First-principles data

At the r2SCAN meta-GGA level, the Al_Zn–Mg_Zn pair in B4 zinc oxide (charge +1, Cs symmetry) shows a mean Al–O distance (defect Al to 4 O neighbours) of 1.791 Å, a mean Mg–O distance (defect Mg to 4 O neighbours) of 1.968 Å and a total spin moment m_spin of 0 Bohr magnetons.
At the r²SCAN+rVV10 level, the band of the bend of CH bonded to two C and Hf (mixed with the C-C stretch of CH bonded to two C and Hf; the 4th highest in wavenumber of 6 such; 2 modes per cell) at the reacting site before the step O-Hf(C5H5)(NMe2)(OH)* + H2O → O-Hf(C5H5)(OH)2* + HNMe2 (earlier: HfCp(NMe2)3 binds at O-H and loses NMe2 as HNMe2, then H2O replaces the grafted group's NMe2 with OH, releasing HNMe2) on (101)-oriented alpha-cristobalite SiO2 with 4.9 Q3 Si-OH surface sites per nm² (1.6 nm² cell) (remark: not checked against measurements) shows an infrared band strength per cell for out-of-plane polarisation of 90 km/mol.
According to HSE06 hybrid DFT, Cu2LaSi2 [I4/mmm] (remark: not checked against measurements) has a Sharvin conductance per unit area through the (001) plane of 0.504 ×10¹⁵ S/m², a Sharvin conductance per unit area through the (100) plane of 0.482 ×10¹⁵ S/m², a Sharvin conductance per unit area through the (110) plane of 0.454 ×10¹⁵ S/m², a Sharvin conductance per unit area through the (101) plane of 0.489 ×10¹⁵ S/m², a Sharvin conductance per unit area through the (111) plane of 0.465 ×10¹⁵ S/m² and an average Sharvin conductance per unit area over all plane orientations of 0.492 ×10¹⁵ S/m².
At the HSE06 on r²SCAN+rVV10 geometries level, C-substituted t-phase HfO2 (space group P42/nmc), 1.56% of anion sites C, 1.56% of O sites vacant for charge compensation (stress-free, Hf32CO62 cell) (remark: the same calculation in r2SCAN+rVV10 missed its lab check; the tetragonal cell is distorted, and is tetragonal only on average) shows a ΔE relative to the polar Pca2_1 phase of 37.6 meV per formula unit.
At the PBEsol on HSE06 geometries level, Be on Ga's site next to a vacancy of As in zinc-blende GaAs [F-43m] (charge -1, spin 1/2, about Cs symmetry, nucleus: Ga with 3 As at 2.51 to 2.64 Å and 1 Ga at 2.85 Å, 3.55 Å from the atom with the most spin, mean of 2 alike) (remark: this charge is never the stable one; the isotropic part lacks core polarization) shows an isotropic hyperfine parameter a(⁶⁹Ga) of 206 MHz and a ⁶⁹Ga anisotropic hyperfine parameter b (A∥ = a + 2b) of 6.23 MHz.
At the r²SCAN-D4/SMD//B3LYP-D4 level, the reaction Si(CH3)2(NH2)-NHSiH3 + HF + HCl (aq, Si-N cleavage, SiCN cluster model) (3 further explicit waters, etchant at 1 mol/L, its parts already together, associative path) (remark: this method missed its lab check; ωB97M-V's Si-N barriers are far below those from measured etch rates) shows a Gibbs energy of activation at 25 °C taken as the largest increase from the reactants or any preceding minimum of 32.6 kJ/mol and a log10 of the reaction rate per bond in 1/s from the Eyring equation at 25 °C with the preassociated etchant complex at 1 M of 7.1.
At the r2SCAN meta-GGA level, AlAs:Mg (F-43m, N_Mg = 3.4×10²⁰ cm⁻³, 1.56% of Al sites) (periodic array of neutral dopants, at the undoped r2SCAN lattice) (remark: not checked against measurements) shows a SOC correction to EV − EF in a rigid-band model of the pristine host at equal hole density of 0.065 eV.
At the optB88-vdW//rev-vdW-DF2 level, HCOOH adsorbed on Mo(321) precovered with 3.0 (CH3)3CN per nm² (1.67 nm² cell) (remark: the same calculation in rev-vdW-DF2 missed its lab check on clean surfaces; the layer rearranges into a lower form than its reference; the search may have missed a lower arrangement of the layer; the clean surface's cell may differ in width) shows a change in E_ads with respect to the pristine surface (positive = less strongly bound) of 0.29 eV.
According to r²SCAN with HSE06 band edges, Rh_Pb in tetragonal perovskite lead titanate (with the pure elements as reservoirs) (remark: not checked against measurements) has a formation energy with the Fermi level at midgap of 2.60 eV and a favoured charge state with the Fermi energy at the middle of the band gap of -1 e.
According to r²SCAN+rVV10, the ligand transfer F* + Sn(acac)2 → acac* + SnF(acac), which hands acac to a top Ga atom (originally bonded to 5 F) on amorphous GaF3 (1.39 nm² cell) (remark: this method missed its lab check on barriers; a lower path may exist; a more strongly bound state lies off this path; one site of one small amorphous model) has an overall energy barrier, desorption included (largest energy rise from any state to any later state) of 1.13 eV.
According to r²SCAN molecular dynamics, the recoil ejection of O from the surface of fluorinated bixbyite In2O3(111) bearing 3.4 F per nm² in bridging sites (kick along the outward normal to the O atom, which has 3 O-In bonds to the surface and lies 0.63 Å below the highest atom, 1.78 nm² cell at 0 K, one trajectory after a recoil of 6.958 eV) has a magnetisation integrated within the O's atomic spheres at t = 5.99 fs of 0.00 Bohr magnetons, a magnetisation integrated within the O's atomic spheres at t = 12.8 fs of 0.00 Bohr magnetons, a magnetisation integrated within the O's atomic spheres at t = 20.12 fs of 0.63 Bohr magnetons, a magnetisation integrated within the O's atomic spheres at t = 31.84 fs of 1.22 Bohr magnetons, a magnetisation integrated within the O's atomic spheres at t = 46.86 fs of 1.34 Bohr magnetons and a magnetisation integrated within the O's atomic spheres at t = 67.73 fs of 1.43 Bohr magnetons.
According to DFT (PBEsol), the band of the Si-C stretch of CH3 bonded to Si (one mode per cell) at the reacting site after the step SiH3CH3(g) → SiH2CH3* + H* (at the two atoms of one dimer (bare Si and bare Ge)) on Si(001)-2×1 surface without adsorbates (2.4 nm² cell) (remark: not checked against measurements; the product may have lower forms) has an infrared band strength per cell for out-of-plane polarisation of 10 km/mol.
At the r2SCAN meta-GGA level, an excess helium atom in a-Ru50Ta50 (in one cell, at the highest saddle of the easiest endless path, with nearby atoms Ta 1.97, Ta 2.08, Ta 2.09, Ta 2.52 Å away, without zero-point energy) (remark: not checked against measurements; a site's energy may be too low, if the glass itself settled; for H in metallic glasses such barriers are mostly above the measured ones; a learned potential made the glass) shows a diffusion barrier of 1.34 eV.
According to ωB97M-V//ωB97X-D3(BJ), gaseous IrCp(NCMe) (name: (acetonitrile)(cyclopentadienyl)iridium) has a ground state multiplicity M of 1.
According to DFT (PBEsol), wurtzite GaN with Zn on 16.7% of the cation sites and Ti on 16.7% of the cation sites ((0001) film at 0% biaxial strain, one quasi-random Ga32Zn8Ti8N48 cell, uniform polarization reversal through the layered hexagonal structure) (remark: not checked against measurements) has a transition-state energy for polarization switching, relative to the initial polar state of 385.3 meV per formula unit, an energy of the switched state referenced to the as-built state, dopants staying on the same sites of -0.6 meV per formula unit and a half the switched polarization along c of 130.0 μC/cm2.
At the HSE06 hybrid DFT level, the C_O–Mg_Hf pair in ordered Hf0.5Zr0.5O2 [Pc] (polar orthorhombic phase, Hf and Zr in alternate (001) planes, charge +1, spin 1/2, on the O site with 2 Hf and 1 Zr at a mean 2.11 Å, about C1 symmetry, nucleus: Zr with 7 O at 2.10 to 2.30 Å, 2.98 Å from the atom with the most spin) (remark: this charge is never the stable one) shows a CQ(⁹¹Zr) of 24.9 MHz, an asymmetry parameter of the electric-field-gradient (EFG) tensor of 0.78, a site spin magnetisation (Voronoi-cell integration) of 0.013 electrons, an integrated s spin density inside the atomic PAW sphere of 0.004 electrons, a l = 1 component of the spin population in the atom's PAW sphere of 0.001 electrons and a d-projected spin magnetization within the atom's PAW sphere of 0.009 electrons.
At the r²SCAN-D4/SMD//B3LYP-D4 with 12 explicit outer waters level, the aqueous conversion of [Zr(OH)4(H2O)2] and C5H9NO2 into [Zr(C5H8NO2)(OH)3(H2O)] with elimination of 2 H2O (ligand, in any protonation state: L-prolinate) (remark: not checked against measurements, and ωB97M-V/SMD's mean absolute error on binding constants is 2.5 log units) shows a log_10 K (25 °C) of -0.9.
According to HSE06 on r²SCAN+rVV10 geometries, orthorhombic Pca2_1 ZrO2:Ca (3.12% of cation sites) with compensating vacancies on 1.56% and additional uncompensated vacancies on 3.12% of the O sites (stress-free, one quasi-random Zr31CaO61 cell, uniform polarization reversal with the polar and spacer layers swapping roles) (remark: not checked against measurements; an electronic state is unsure) has a transition-state energy for polarization switching, relative to the initial polar state of 36.5 meV per formula unit.
At the HSE06 on r²SCAN geometries level, an O atom (bonded to 3 Ga; 3.52 Å from the defect) at an O vacancy holding one H (charge -1; as H on metal; the missing O was bonded to 3 Ga; nearest metals Ga at 1.6 Å, Ga at 1.7 Å, Ga at 2.2 Å, Ga at 3.2 Å and Ga at 3.3 Å) in gallium zinc oxide (amorphous, 5 Ga per 1 Zn) (remark: such values missed their lab check; a learned potential made the glass; metals trap two of the electrons) shows a ¹⁷O quadrupolar coupling constant C_Q of 6.17 MHz.
According to harmonic transition-state theory on r²SCAN+rVV10//rev-vdW-DF2, the reaction Al(CH3)3I* → Al(CH3)2I* + CH3* on Al/Cu-terminated θ-CuAl2(101) (remark: the same calculation in rev-vdW-DF2 missed its lab check on barriers; an adsorbate has partly split) has a log10 kb (s⁻¹ per site, unit coverages) at 300 °C of -1.8.
At the HSE06 on r²SCAN geometries level, an O atom (bonded to 3 Ga; 2.72 Å from the defect) at an O vacancy holding one H (charge +1; as H on metal; the missing O was bonded to 3 Ga; nearest metals Ga at 1.7 Å, Ga at 1.9 Å, Ga at 2.3 Å, Ga at 3.0 Å and Ga at 3.7 Å) in a-Ga2O3 (remark: such values missed their lab check; a learned potential made the glass) shows a ¹⁷O quadrupolar coupling constant C_Q of 4.87 MHz.
According to PBEsol ΔSCF on r²SCAN+rVV10 geometries, a Cl atom (in Cl3Si; bonded to Si; one of 3 alike) of reacted SiCl4 (split into Cl3Si (on O) and Cl (on Hf)) on a-HfO2 (6.7 F/nm²) (coverage 0.84 per nm²) (remark: not checked against measurements; one small patch, and a learned potential made the glass; the surface is metastable, as it has a lower form; other products may be lower) has a Cl 2p3/2 BE shift (reference: Cl attached to Si in SiCl4 vapor) of -1.09 eV.
According to rev-vdW-DF2//r²SCAN+rVV10, the reaction OH(surface) + HCl(g) → Cl(surface) + H2O(g) on GaN(10-10) whose top Ga and N atoms carry one OH and one H respectively, after Cl has displaced 6.1 OH per nm² (0.99 nm² cell) (remark: not checked against measurements) has a coverage-averaged reaction energy, 0 → this coverage of -0.41 eV and a ΔEr averaged over the coverage interval starting at 4.1 nm⁻² and ending at this coverage of -0.29 eV.
At the rev-vdW-DF2 level, an antiparallel bilayer of H-WTe2 on SnS2 in AbC AcA stacking (sites lettered from the bottom, anions in capitals, strained to a common lattice) (remark: not checked against measurements; rough, as the gap is nearly or fully closed) shows an electrostatic potential jump from the vacuum below to the vacuum above of 344.4 mV, an ω_shear (rigid layers) of 19.9 1/cm and an interlayer breathing mode of rigid layers of 30.1 1/cm.